Simulation summary

| Crystal | Symmetry | Case | Functional | Remark | Result |
|---|---|---|---|---|---|
| CH$_{3}$C(CH$_{3}$)N* → CH$_{3}$C(CH$_{2}$)N* + H* on W(110) | - | - | r²SCAN+rVV10//rev-vdW-DF2 | not checked against measurements | energy change of the surface reaction, each species adsorbed on its own -0.90 eV |
| acetic acid adsorbed on α-cristobalite SiO2(101) with 4.9 F per nm² | - | undissociated, 0.61 molecules/nm² | RPA+rSE@PBEsol//r²SCAN+rVV10 | not checked against measurements | adsorption energy, defined as E(adsorbate/surface) − E(surface) − E(free adsorbate) -0.50 eV |
| unsupported (001) nanosheet comprising 6 cationic layers of m-ZrO$_{2}$ (P21/c) | - | adsorbate density 4 H$_{2}$O/27 Å² on each face | HSE06 on r²SCAN+rVV10 geometries | this method missed its lab check; some molecules are loosely bound and turn easily; sensitive to the arrangement of H; the k-mesh can miss a band edge | E$_{vac}$ − E$_{VBM}$(bulk) averaged over both surfaces 7.55 eV |
| Pca2₁ ZrO$_{2}$ with 9.38% Ba on cation sites, compensated by vacancies on 4.69% of O sites | - | 0 GPa, Zr$_{29}$Ba$_{3}$O$_{61}$ quasirandom supercell, single configuration, single domain, 1-axis on the long axis, 3-axis on the polarization vector as defined from cubic fluorite | r2SCAN | not checked against measurements; the polar phase is strongly distorted | stiffness tensor element c$_{44}$ 68 GPa; stiffness tensor element c$_{55}$ 47 GPa; stiffness tensor element c$_{66}$ 55 GPa |
| amorphous Ga-Zn-O with Ga:Zn = 2:1 | - | Zn atom (bonded to 4 O at 1.93 to 2.09 Å), pristine, quenched model 2 | LAK on r²SCAN geometries | such values missed their lab check; a learned potential made the glass | ⁶⁷Zn quadrupole coupling C_Q (eQV_zz/h) 52.6 MHz |
| rearranged form of bare C54-TiSi2(001), after adsorbing 23.0 H per nm² | - | 1.57 nm² surface cell | r²SCAN+rVV10 | a rebuilt layer, which a real surface needn't reach | work function 4.12 eV; ΔWF vs. unmodified surface -0.38 eV |
| gaseous WCpH2 | - | name: (cyclopentadienyl)dihydridotungsten | ωB97M-V//ωB97X-D3(BJ) | a ground state's spin is unsure | change in cation energy upon geometry optimization from the neutral structure -0.69 eV; energy change of the anion on relaxation from the neutral geometry -0.06 eV |
| NO adsorbed on bare Ru(0001) | - | coverage 0.99 per nm², intact | r²SCAN+rVV10 | - | E$_{def}$,surf 0.21 eV; adsorbate distortion energy 0.24 eV; adsorbate-surface interaction energy E$_{int}$ at the adsorbed geometry -3.32 eV; non-local van der Waals contribution to the adsorption energy -0.18 eV; change in zero-point energy upon adsorption 0.06 eV; ω$_{max}$ of the adsorbate (harmonic) 1433 cm-1 |
| fluorine-doped P6₃mc ZnO with 1.39% substitution on the oxygen sublattice (5.9×10²⁰ dopant atoms/cm³) | - | neutral dopants on a regular lattice, r2SCAN cell of the dopant-free crystal, SOC off | r2SCAN | not checked against measurements | penetration of the Fermi level into the rigid conduction band of the undoped host filled with as many electrons 0.869 eV; electronic density of states at E$_{F}$ from the undoped band structure, rigidly filled with the same number of conduction electrons 1.4e+21 per eV per cm³ |
| clean (111) surface of copper | - | MoCl5 adsorbed on a full inhibitor layer of 3-hexyne (bound by hexyne → C6H9* + ½ H2; 2.7 per nm²), less one molecule per cell,, 1.48 nm² supercell | transition-state theory on rev-vdW-DF2//r²SCAN+rVV10 | not checked against measurements; the inhibitors move aside, over an unknown barrier; with estimated vibrations | Arrhenius activation energy of molecular desorption at 400 °C 2.49 eV; lg(k$_{des}$/s⁻¹), molecular desorption, T = 250 °C -6.3; lg(k$_{des}$/s⁻¹), molecular desorption, T = 400 °C -1.0; lg(k$_{des}$/s⁻¹), molecular desorption, T = 550 °C 2.4 |
| wurtzite AlN with Lu on 8.33% of the cation sites | - | (0001) film at +1% biaxial strain, one quasi-random Al44Lu4N48 cell | PBEsol | the same calculation in r2SCAN+rVV10 missed its lab check | square of the thickness-mode electromechanical coupling factor k$_{t}$ 13.2 % |
| clean (111) surface of platinum | - | tetrakis(dimethylamido)hafnium adsorbed on a full inhibitor layer of acetylacetone (enol) (bound by Hacac → C5H7O2* + ½ H2; 2.4 per nm²), 1.67 nm² supercell, gas pressure 10 Pa | transition-state theory on rev-vdW-DF2//r²SCAN+rVV10 | not checked against measurements; with estimated vibrations | log₁₀ of the equilibrium fractional surface coverage of the undissociated molecule at 250 °C, reactions excluded -12.1 |
| Rh | Fm-3m | cleavage through a sheet of Si on Rh sites in the (111) plane, 4.0 Si per nm² or 1 per 4 primitive cells of the plane, neutral cell, cut between atomic planes 2.19 Å apart | RPBE on rescaled r²SCAN geometries | the same calculation in r2SCAN missed its lab check | change in relaxed work of separation per Si atom (bulk-to-surface segregation energy, negative if embrittling) -0.39 eV; relative change in relaxed work of separation with respect to the pure crystal -6.7 % |
| breaking of the Ge-O bond in a cluster model of SiGe oxide, Ge(OH)$_{2}$F-OSiH$_{3}$, on reaction with HCl in the aqueous phase | - | 3 extra explicit H2O, [preassociated etchant] = 1 M, associative mechanism | PBE0-D3(BJ)/SMD//B3LYP-D4 | this method missed its lab check; in ωB97M-V/SMD it lies below a neighboring minimum, so is no barrier from that side | ΔG of TS2 vs. separated reactants (H transfer, 25 °C) 17.7 kJ mol⁻¹ |
| gaseous GaMe2(CH2tBu) | - | name: dimethyl(neopentyl)gallium | ωB97M-V//ωB97X-D3(BJ) | not checked against measurements; the ion is at best metastable | adiabatic electron affinity -0.11 eV; VDE of the anion 0.73 eV |
| 3C-SiC:As (F-43m, [As] = 3.0×10²¹ cm⁻³, 6.25% of Si sites) | - | neutral dopants on a regular lattice, r2SCAN cell of the dopant-free crystal, SOC off | TASK on r²SCAN geometries | not checked against measurements | penetration of the Fermi level into the rigid conduction band of the undoped host filled with as many electrons 1.031 eV; electronic density of states at E$_{F}$ from the undoped band structure, rigidly filled with the same number of conduction electrons 5.2e+21 per eV per cm³ |